Calculated properties

A pair made of substitutional Ge on the Y site and substitutional Si on the Y site in cubic Y2O3 (q = -2, point group C1) was studied in HSE06 at r²SCAN's lattice, where its mean distance from Si to 3 O neighbours (for the defect's Si) equals 1.675 Å.